Simulation summary

According to r2SCAN meta-GGA, LaMnS3 (space group Pnma, no. 62) has a plasma frequency of 0.62 eV, a rms Fermi velocity of 1.79 ×10⁵ m/s, a resistivity times mean free path of 245 ×10⁻¹⁶ Ω m², a lowest plasma frequency of 0.48 eV, a highest plasma frequency of 0.70 eV and a resistivity times mean free path along best axis of 187 ×10⁻¹⁶ Ω m². At the r2SCAN meta-GGA level, InRh2Si (space group Cmcm, no. 63) shows a plasma frequency of 4.50 eV, a rms Fermi velocity of 6.29 ×10⁵ m/s, a resistivity times mean free path of 16.2 ×10⁻¹⁶ Ω m², a lowest plasma frequency of 3.23 eV, a highest plasma frequency of 5.39 eV and a resistivity times mean free path along best axis of 11.5 ×10⁻¹⁶ Ω m². According to r2SCAN meta-GGA, Ba2IrO6Y (space group Fm-3m, no. 225) has a plasma frequency of 1.83 eV, a rms Fermi velocity of 2.42 ×10⁵ m/s, a resistivity times mean free path of 38.4 ×10⁻¹⁶ Ω m² and a spin polarisation of current of -100 %. At the r2SCAN meta-GGA level, In3Pd12Zr (space group P4/mmm, no. 123) shows a plasma frequency of 3.46 eV, a rms Fermi velocity of 3.57 ×10⁵ m/s, a resistivity times mean free path of 17.5 ×10⁻¹⁶ Ω m², a lowest plasma frequency of 2.02 eV, a highest plasma frequency of 3.99 eV and a resistivity times mean free path along best axis of 14.1 ×10⁻¹⁶ Ω m². According to r2SCAN meta-GGA, Rh3Ti (space group P63/mmc, no. 194) has a plasma frequency of 5.12 eV, a rms Fermi velocity of 4.38 ×10⁵ m/s, a resistivity times mean free path of 9.01 ×10⁻¹⁶ Ω m², a lowest plasma frequency of 4.83 eV, a highest plasma frequency of 5.66 eV and a resistivity times mean free path along best axis of 7.69 ×10⁻¹⁶ Ω m². At the r2SCAN meta-GGA level, ThCr2Si2-type SrPd2Sb2 (space group I4/mmm) shows a plasma frequency of 5.16 eV, a rms Fermi velocity of 8.28 ×10⁵ m/s, a resistivity times mean free path of 15.5 ×10⁻¹⁶ Ω m², a lowest plasma frequency of 4.61 eV, a highest plasma frequency of 6.12 eV and a resistivity times mean free path along best axis of 11.9 ×10⁻¹⁶ Ω m². At the r2SCAN meta-GGA level, Zr4ZnIn (space group C2/m) shows a plasma frequency of 3.31 eV, a rms Fermi velocity of 3.54 ×10⁵ m/s, a resistivity times mean free path of 17.0 ×10⁻¹⁶ Ω m², a lowest plasma frequency of 2.45 eV, a highest plasma frequency of 3.94 eV and a resistivity times mean free path along best axis of 12.5 ×10⁻¹⁶ Ω m². According to r2SCAN+rVV10, Br2Cu2O4Yb3 (space group I4/mmm, no. 139) has a plasma frequency of 2.13 eV, a rms Fermi velocity of 1.27 ×10⁵ m/s, a resistivity times mean free path of 32.9 ×10⁻¹⁶ Ω m², a lowest plasma frequency of 0.07 eV, a highest plasma frequency of 2.61 eV and a resistivity times mean free path along best axis of 22.0 ×10⁻¹⁶ Ω m². According to r2SCAN meta-GGA, SrLa2Ni4Ga2 (space group C2/m) has a plasma frequency of 3.10 eV, a rms Fermi velocity of 3.52 ×10⁵ m/s, a resistivity times mean free path of 19.4 ×10⁻¹⁶ Ω m², a lowest plasma frequency of 2.42 eV, a highest plasma frequency of 3.90 eV and a resistivity times mean free path along best axis of 13.2 ×10⁻¹⁶ Ω m². At the r2SCAN+rVV10 level, PdTeY2 (space group R-3m, no. 166) shows a plasma frequency of 2.91 eV, a rms Fermi velocity of 3.56 ×10⁵ m/s, a resistivity times mean free path of 23.4 ×10⁻¹⁶ Ω m², a lowest plasma frequency of 2.73 eV, a highest plasma frequency of 3.24 eV and a resistivity times mean free path along best axis of 19.9 ×10⁻¹⁶ Ω m². According to r2SCAN meta-GGA, AgAlBa (space group P21/c, no. 14) has a plasma frequency of 2.25 eV, a rms Fermi velocity of 4.01 ×10⁵ m/s, a resistivity times mean free path of 40.6 ×10⁻¹⁶ Ω m², a lowest plasma frequency of 2.00 eV, a highest plasma frequency of 2.65 eV and a resistivity times mean free path along best axis of 31.4 ×10⁻¹⁶ Ω m². At the r2SCAN meta-GGA level, Ag3Ga6Mg (space group Cmc21, no. 36) shows a plasma frequency of 4.83 eV, a rms Fermi velocity of 7.26 ×10⁵ m/s, a resistivity times mean free path of 16.2 ×10⁻¹⁶ Ω m², a lowest plasma frequency of 3.94 eV, a highest plasma frequency of 5.34 eV and a resistivity times mean free path along best axis of 13.6 ×10⁻¹⁶ Ω m². At the r2SCAN meta-GGA level, Ga3GePt8 (space group Pm, no. 6) shows a plasma frequency of 3.15 eV, a rms Fermi velocity of 4.24 ×10⁵ m/s, a resistivity times mean free path of 22.6 ×10⁻¹⁶ Ω m², a lowest plasma frequency of 2.34 eV, a highest plasma frequency of 3.89 eV and a resistivity times mean free path along best axis of 15.8 ×10⁻¹⁶ Ω m². According to r2SCAN meta-GGA, FeZn2 (space group Cmcm, no. 63) has a plasma frequency of 6.11 eV, a rms Fermi velocity of 7.85 ×10⁵ m/s, a resistivity times mean free path of 12.3 ×10⁻¹⁶ Ω m², a lowest plasma frequency of 5.41 eV, a highest plasma frequency of 6.50 eV and a resistivity times mean free path along best axis of 10.4 ×10⁻¹⁶ Ω m². According to r2SCAN meta-GGA, InNSnY4 (space group Cmcm, no. 63) has a plasma frequency of 1.09 eV, a rms Fermi velocity of 3.42 ×10⁵ m/s, a resistivity times mean free path of 156 ×10⁻¹⁶ Ω m², a lowest plasma frequency of 0.95 eV, a highest plasma frequency of 1.32 eV and a resistivity times mean free path along best axis of 121 ×10⁻¹⁶ Ω m². At the r2SCAN meta-GGA level, Pt2Sc4Zn5 (space group P2/m, no. 10) shows a plasma frequency of 3.67 eV, a rms Fermi velocity of 4.06 ×10⁵ m/s, a resistivity times mean free path of 16.1 ×10⁻¹⁶ Ω m², a lowest plasma frequency of 3.29 eV, a highest plasma frequency of 4.12 eV and a resistivity times mean free path along best axis of 13.8 ×10⁻¹⁶ Ω m². At the r2SCAN+rVV10 level, Ba4GaSb4 (space group P42/nmc) shows a plasma frequency of 1.80 eV, a rms Fermi velocity of 2.91 ×10⁵ m/s, a resistivity times mean free path of 45.8 ×10⁻¹⁶ Ω m², a lowest plasma frequency of 1.75 eV, a highest plasma frequency of 1.82 eV and a resistivity times mean free path along best axis of 44.6 ×10⁻¹⁶ Ω m². According to r2SCAN meta-GGA, Co5Si (space group C2/m, no. 12) has a plasma frequency of 5.40 eV, a rms Fermi velocity of 4.34 ×10⁵ m/s, a resistivity times mean free path of 9.61 ×10⁻¹⁶ Ω m², a lowest plasma frequency of 4.78 eV, a highest plasma frequency of 5.92 eV and a resistivity times mean free path along best axis of 6.74 ×10⁻¹⁶ Ω m². According to r2SCAN meta-GGA, Ga5IrRu4 (space group P4/mmm, no. 123) has a plasma frequency of 6.51 eV, a rms Fermi velocity of 5.58 ×10⁵ m/s, a resistivity times mean free path of 7.97 ×10⁻¹⁶ Ω m², a lowest plasma frequency of 5.72 eV, a highest plasma frequency of 6.86 eV and a resistivity times mean free path along best axis of 6.92 ×10⁻¹⁶ Ω m². According to r2SCAN meta-GGA, Hf4N3Si (space group P63/mmc, no. 194) has a plasma frequency of 4.82 eV, a rms Fermi velocity of 5.71 ×10⁵ m/s, a resistivity times mean free path of 12.8 ×10⁻¹⁶ Ω m², a lowest plasma frequency of 4.70 eV, a highest plasma frequency of 4.88 eV and a resistivity times mean free path along best axis of 12.5 ×10⁻¹⁶ Ω m². At the r2SCAN meta-GGA level, Sb2V (space group C2/m, no. 12) shows a plasma frequency of 1.03 eV, a rms Fermi velocity of 2.13 ×10⁵ m/s, a resistivity times mean free path of 106 ×10⁻¹⁶ Ω m², a lowest plasma frequency of 0.61 eV, a highest plasma frequency of 1.26 eV and a resistivity times mean free path along best axis of 73.7 ×10⁻¹⁶ Ω m². According to r2SCAN meta-GGA, InMnNiPt (space group F-43m, no. 216) has a plasma frequency of 6.65 eV, a rms Fermi velocity of 6.52 ×10⁵ m/s, a resistivity times mean free path of 8.27 ×10⁻¹⁶ Ω m² and a spin polarisation of current of 45 %. According to r2SCAN meta-GGA, BiMg2Pd (space group Pmma, no. 51) has a plasma frequency of 5.78 eV, a rms Fermi velocity of 8.66 ×10⁵ m/s, a resistivity times mean free path of 14.1 ×10⁻¹⁶ Ω m², a lowest plasma frequency of 4.54 eV, a highest plasma frequency of 7.15 eV and a resistivity times mean free path along best axis of 10.4 ×10⁻¹⁶ Ω m². At the r2SCAN meta-GGA level, Al2HfNi4Zr (space group P-6m2, no. 187) shows a plasma frequency of 4.38 eV, a rms Fermi velocity of 3.91 ×10⁵ m/s, a resistivity times mean free path of 10.8 ×10⁻¹⁶ Ω m², a lowest plasma frequency of 3.74 eV, a highest plasma frequency of 4.66 eV and a resistivity times mean free path along best axis of 9.52 ×10⁻¹⁶ Ω m². At the r2SCAN+rVV10 level, In3Se (space group Cmmm) shows a plasma frequency of 5.57 eV, a rms Fermi velocity of 9.27 ×10⁵ m/s, a resistivity times mean free path of 15.4 ×10⁻¹⁶ Ω m², a lowest plasma frequency of 5.27 eV, a highest plasma frequency of 5.96 eV and a resistivity times mean free path along best axis of 13.2 ×10⁻¹⁶ Ω m². According to r2SCAN meta-GGA, PdSmTl (space group P-62m, no. 189) has a plasma frequency of 3.38 eV, a rms Fermi velocity of 3.85 ×10⁵ m/s, a resistivity times mean free path of 19.4 ×10⁻¹⁶ Ω m², a lowest plasma frequency of 2.76 eV, a highest plasma frequency of 4.37 eV and a resistivity times mean free path along best axis of 11.2 ×10⁻¹⁶ Ω m². According to r2SCAN meta-GGA, LuPt2Th (space group Amm2, no. 38) has a plasma frequency of 4.39 eV, a rms Fermi velocity of 4.90 ×10⁵ m/s, a resistivity times mean free path of 13.6 ×10⁻¹⁶ Ω m², a lowest plasma frequency of 3.51 eV, a highest plasma frequency of 5.03 eV and a resistivity times mean free path along best axis of 10.6 ×10⁻¹⁶ Ω m². At the r2SCAN meta-GGA level, Y3Pt5Cu2 (space group P4/mbm) shows a plasma frequency of 3.64 eV, a rms Fermi velocity of 4.95 ×10⁵ m/s, a resistivity times mean free path of 19.4 ×10⁻¹⁶ Ω m², a lowest plasma frequency of 2.91 eV, a highest plasma frequency of 4.78 eV and a resistivity times mean free path along best axis of 11.3 ×10⁻¹⁶ Ω m². At the r2SCAN meta-GGA level, Ba2N3Ru (space group Cmce, no. 64) shows a plasma frequency of 1.41 eV, a rms Fermi velocity of 1.78 ×10⁵ m/s, a resistivity times mean free path of 48.3 ×10⁻¹⁶ Ω m², a lowest plasma frequency of 0.91 eV, a highest plasma frequency of 1.95 eV and a resistivity times mean free path along best axis of 28.1 ×10⁻¹⁶ Ω m². At the r2SCAN meta-GGA level, La2TiPt4Si3 (space group P-4m2) shows a plasma frequency of 3.30 eV, a rms Fermi velocity of 3.94 ×10⁵ m/s, a resistivity times mean free path of 20.5 ×10⁻¹⁶ Ω m², a lowest plasma frequency of 1.86 eV, a highest plasma frequency of 3.81 eV and a resistivity times mean free path along best axis of 16.2 ×10⁻¹⁶ Ω m². At the r2SCAN meta-GGA level, AlNi2Y (space group R-3m, no. 166) shows a plasma frequency of 5.53 eV, a rms Fermi velocity of 5.68 ×10⁵ m/s, a resistivity times mean free path of 9.66 ×10⁻¹⁶ Ω m², a lowest plasma frequency of 3.99 eV, a highest plasma frequency of 6.16 eV and a resistivity times mean free path along best axis of 8.01 ×10⁻¹⁶ Ω m². At the r2SCAN meta-GGA level, BaIn2Li2Sn2 (space group R-3m, no. 166) shows a plasma frequency of 1.59 eV, a rms Fermi velocity of 4.81 ×10⁵ m/s, a resistivity times mean free path of 103 ×10⁻¹⁶ Ω m², a lowest plasma frequency of 1.21 eV, a highest plasma frequency of 1.75 eV and a resistivity times mean free path along best axis of 84.4 ×10⁻¹⁶ Ω m².